Q: What does DD-r2SCAN give for substitutional titanium on the silicon site adjacent to substitutional phosphorus on the carbon site (Ti_Si–P_C) in 4H-silicon carbide (charge-state-specific ground-state geometry) (remark: not checked against measurements)?
A: The defect relaxation volume in charge state +1 at E_F = E_VBM is 15.2 Å^3, the relaxation volume ΔV_rel of the +1 charge state, Fermi energy at the conduction band edge is 15.7 Å^3, the ∂E^f/∂ε_biax, (001) plane, tensile ε > 0, q = +1, E_F = VBM is -590 meV/% and the rate of change of formation energy with axial tensile strain, stress applied along [100] only, charge +1, electron chemical potential at the valence band maximum is -235 meV/%.

Task: estimate the DFT-HSE06 result for substitutional hafnium on the silicon site adjacent to substitutional fluorine on the oxygen site (Hf_Si–F_O) in α-quartz silica (space group P3₂21) (charge-state-specific ground-state geometry) (remark: not checked against measurements).
Answer: defect relaxation volume in charge state -1 at E_F = E_VBM 31.9 Å^3, relaxation volume ΔV_rel of the -1 charge state, Fermi energy at the conduction band edge 15.1 Å^3, ∂E^f/∂ε_biax, (001) plane, tensile ε > 0, q = -1, E_F = VBM -125 meV/%, strain derivative of the defect formation energy for uniaxial stress along [100] (tensile strain positive), charge state -1, E_F at the VBM, minimum over defect orientations -107 meV/% and maximum strain derivative of the defect formation energy over orientations, uniaxial tension along [100], charge state -1, Fermi level at the VBM -11 meV/%

Task: estimate the DFT-r2SCAN result for interstitial S in MgO (space group Fm-3m) (in the lowest form on its migration path) (remark: a rival form or path lies close; not checked against measurements).
Answer: defect relaxation volume in charge state +2 at E_F = E_VBM 30.1 Å^3 and relaxation volume ΔV_rel of the +2 charge state, Fermi energy at the conduction band edge 49.7 Å^3

Q: What does DFT-HSE06 give for substitutional vanadium on the aluminum site in α-alumina (charge-state-specific ground-state geometry) (remark: not checked against measurements)?
A: The relaxation volume ΔV_rel of the 0 charge state is 4.4 Å^3.